DFT results

Task: estimate the DFT-LDA result for CuCN (R3m) (remark: doubtful: it relaxed to a cell whose proportions differ from the given one's by over 8%).
Answer: average volume per atom 13.0 Å3/atom

Q: What does PET-MAD-S 1.6 (machine-learned potential) give for ordered Zn0.6Hg0.4Te (R3m)?
A: The ΔH_f is -0.42 eV atom⁻¹.

Q: What does DFT (PBEsol) give for Sr2SbI (R-3m)?
A: The conduction-band effective mass is 0.36 m₀.

Task: estimate the HSE06+D3 result for TeP2O6F2 (P-3) (-0.5% isotropic strain within the (0001) plane).
Answer: a 5.187 Å, c lattice constant 6.850 Å, D_calc 3.366 g cm⁻³, average nearest-neighbor distance 1.574 Å, shortest center-to-vertex distance in the Te coordination polyhedron 2.135 Å and longest center-to-vertex distance in the Te coordination polyhedron 2.135 Å

Task: estimate the r2SCAN meta-GGA result for Cs2MoF5 (cesium molybdenum fluoride) (P4/mmm) (+1.5% (001) biaxial strain, out-of-plane dimension fixed) (remark: not the ground state).
Answer: largest atomic spin magnetic moment 1.951 Bohr magnetons, E_strained − E_unstrained 1.238 meV atom⁻¹ and half-trace of the in-plane stress tensor (compression negative) 0.557 GPa

Task: estimate the DFT (PBEsol) result for Ba2Se3 (Cmc21).
Answer: average volume per atom 31.5 Å3/atom

Task: estimate the PET-MAD-S 1.6 (machine-learned potential) result for Hg3CdTe4 (P-43m).
Answer: average lattice thermal conductivity at 300 K 1.021 W/mK and orientation-averaged phonon thermal conductivity at 300 K for isotopically pure material 1.023 W/mK

Q: What does r²SCAN+D3(BJ) give for YAgS2 (yttrium silver sulfide) (P-421m)?
A: The calculated band gap is 1.62 eV.